Measurements on AlP (F-43m) find a band gap of 2.5 eV (300 K). Within HSE06, zinc-blende AlP (space group F-43m) is found to have a calculated band gap of 2.28 eV.
Within r2SCAN, CaNi4In6 (space group P-6m2) is found to have a calculated band gap of 0.00 eV.
Within r2SCAN, orthorhombic BaCo5P3 (space group Cmcm) is found to have a calculated band gap of 0.00 eV.
Within HSE06, rhombohedral Ge3LiSbTe5 (space group R3m) is found to have a calculated band gap of 1.07 eV.
In the lab, Cu2ZnSiS4 (β) shows an optical gap of 3.2 eV (powder, approximate, absorption edge of α/β mixture, diffuse reflectance). Within HSE06, wurtz-kesterite copper zinc silicon sulfide is found to have a calculated band gap of 3.06 eV.
monoclinic Ba2ClP7 (space group P21/m) was studied in HSE06, where its calculated band gap equals 2.19 eV.
Co13Ir2 (space group P-1) was studied in r2SCAN, where its calculated band gap equals 0.00 eV.
monoclinic Cu2GeS3TeZn (space group Cm) was studied in HSE06, where its calculated band gap equals 1.13 eV.
HgSO4·H2O (space group Pna21) was studied in HSE06, where its calculated band gap equals 3.84 eV.
monoclinic Ag3Cl6Mn (space group P21/c) was studied in HSE06, where its calculated band gap equals 1.43 eV.
Within HSE06, orthorhombic magnesium sulfate (MgSO4) (space group Pnma) is found to have a calculated band gap of 7.93 eV.
In the lab, BaS2Sn (P21/c) shows a band gap of 2.4 eV (monoclinic). monoclinic BaS2Sn (space group P21/c) was studied in HSE06, where its calculated band gap equals 2.25 eV.
natroxalate (sodium oxalate) was studied in HSE06, where its calculated band gap equals 5.18 eV.
α-RbN3 (space group I4/mcm) was studied in HSE06, where its calculated band gap equals 5.54 eV.
cubic ordered Cd0.125Zn0.875Se (space group F-43m) was studied in HSE06, where its calculated band gap equals 2.15 eV.
trigonal Ca2N2Sr (space group P-3m1) was studied in r2SCANh, where its calculated band gap equals 2.71 eV.
triclinic Li3MoO4 (space group P-1) (start: r²SCAN) was studied in GW (G0W0@r2SCAN), where its calculated band gap equals 2.39 eV.
Within HSE06, tetragonal Fe3O10Sr4 (space group I4/mmm) is found to have a calculated band gap of 0.00 eV.
Within HSE06, rhombohedral Bi2GeS4 (space group R-3m) is found to have a calculated band gap of 1.14 eV.
tetragonal Bi2OSr4 (space group I4/mmm) was studied in r2SCAN0, where its calculated band gap equals 2.28 eV.
Within r2SCAN, tetragonal AlMn3 (space group I4/mmm) is found to have a calculated band gap of 0.00 eV.
Sb2S (space group C2/m) was studied in HSE06, where its calculated band gap equals 0.00 eV.
Within HSE06, double perovskite O6SbSr2Y is found to have a calculated band gap of 5.78 eV.
GaSbO4·H2O (space group P-1) was studied in HSE06, where its calculated band gap equals 3.48 eV.
Within r2SCAN, tetragonal HoSiTi (space group P4/nmm) (remark: 4f levels left out) is found to have a calculated band gap of 0.00 eV.
orthorhombic O7Sn2Sr3 (space group Cmcm) was studied in HSE06, where its calculated band gap equals 4.09 eV.
trigonal Ba6BrH2N3 (space group P-3m1) was studied in HSE06, where its calculated band gap equals 2.00 eV.
Within HSE06, tetragonal Co2Na4O5Rb2 (space group P42/mnm) is found to have a calculated band gap of 3.34 eV.
monoclinic magnesium tetraphosphide (MgP4) (space group P21/c) was studied in GW (G0W0@HSE06), where its calculated band gap equals 1.52 eV.
Within GW (G0W0@r2SCAN), orthorhombic Al5BO9 (space group Cmc21) (start: r²SCAN) is found to have a calculated band gap of 8.35 eV.
Within HSE06, zircon-type calcium chromate is found to have a calculated band gap of 3.70 eV.
monoclinic ordered SnTe0.25S0.75 (space group Pm) was studied in HSE06, where its calculated band gap equals 0.73 eV.